DFT results

Crystal, Symmetry, System, Method, Surface energy [J/m^2]
(110)-oriented L10 NiFe surface, P4/mmm, 7.0 Å thick layer, DFT-PBEsol, 2.76